Task: estimate the r²SCAN result for B segregant at the O-terminated Cu(111)/SiO2(0001) coincidence interface (SiO2 as α-quartz) (area per solute 0.66 nm², supercell with 4:1 surface cells, rotation angle 0°, in-plane strains in SiO2 of 2.8% and 2.8%) (remark: not checked against measurements; an idealized interface, with no sites tried inside the SiO2).
Answer: segregation energy at the most stable site, relative to an interstitial site in bulk Cu (negative = favorable segregation) -3.18 eV